SnHfO3 (space group R-3), sheet, 2 layers by DFT (LDA) -> ionization energy 5.20 eV
GaAlAs2(11-20) slab (space group P3m1), 10.0 Å film by DFT-PBE -> ionization energy 5.25 eV